CuInP2S6-type monolayer of AgBiP2Se6 in its polar form, dipole pointing up, out-of-plane field D/ε0, positive pointing up, clamped ions by HSE06 on r²SCAN+rVV10 geometries (remark: not checked against measurements) => calculated E_g at -2 V/nm 2.353 eV, calculated E_g at 0 V/nm 2.355 eV, calculated E_g at 2 V/nm 2.355 eV